rev-vdW-DF2 run on Zr in place of one Cu atom 3.7 Å below the Cu(110) surface finished: Δz of Zr from the topmost clean-surface atoms (positive outward) = -3.63 Å, Zr displacement from the ideal lattice site = 0.11 Å, Zr–Cu nearest-neighbour distance = 2.61 Å, atoms-in-molecules (AIM) charge of zirconium = 1.36 e, maximum host-atom displacement Δr_max = 0.23 Å